Q: What does PBEsol give for alpha-ditantalum carbide in P-3m1 ((0001) in-plane biaxial strain of +2.4%, no out-of-plane cell relaxation)?
A: The mean distance to the closest neighbouring atom is 2.208 angstrom, the shortest C–X distance (X in the first shell) is 2.208 angstrom and the longest C–neighbour distance in the first coordination sphere is 2.208 angstrom.